Calculated properties

## In$_{4}$Mg$_{3}$ (#65)
r2SCAN results
NN In–In separation: 3.07 Å
minimum Mg–In interatomic distance: 3.12 Å

## V$_{2}$CrKO$_{7}$ (#13)
r²SCAN+U results
single-crystal elastic constant C44: 69.8 GPa
single-crystal elastic constant C55: 30.1 GPa
single-crystal elastic constant C66: 35.5 GPa
single-crystal elastic constant C15: -2.1 GPa
single-crystal elastic constant C25: -8.9 GPa
single-crystal elastic constant C35: -25.1 GPa

## Ca2Pt4ZnGe3 (P-4m2)
r2SCAN results
4p orbital population per Ge atom (occupied states): 3.2
occupied Ge 4p band centre relative to E$_{F}$: -3.91 eV

## CeK$_{3}$Cl$_{6}$ (#148)
r²SCAN+U results
E$_{form}$: -2.42 eV/atom

## Ga$_{2}$AuPd$_{3}$ (#72)
r2SCAN results
unscreened intraband plasma energy: 5.28 eV
minimum unscreened ħω_p over polarizations: 5.14 eV
LSPR quality factor −ε′/ε″ (λ = 633 nm): 0.35
fraction of incident sunlight absorbed by an opaque specimen: 40 %
VLT (10 nm film): 26 %
hyperbolic bandwidth: 0.00 eV

## ZnHgCsCl$_{5}$ (#15)
r²SCAN+rVV10 results
3p orbital population per Cl atom (occupied states): 5.7
VBM-referenced center of mass of the occupied Cl 3p partial DOS: -1.45 eV

## ZrMn10Si2 (P21)
r2SCAN results
minimum Mn–Si interatomic distance: 2.39 Å
NN Mn–Mn separation: 2.44 Å
minimum Zr–Mn interatomic distance: 2.90 Å

## Ga$_{3}$Mg$_{3}$Sc$_{2}$ (#6)
r2SCAN results
minimum Mg–Ga interatomic distance: 2.83 Å
minimum Sc–Ga interatomic distance: 2.87 Å
NN Mg–Mg separation: 2.89 Å